Simulation summary

Calculations on triclinic LiY₃La₂S₈ [P1] with PBEsol (remark: doubtful: the cell and its end members may not have kept one structure) yield an excess enthalpy over a mechanical mixture of I4̄ La₅LiS₈ and I4̄ Y₅LiS₈ of 14.03 meV per atom.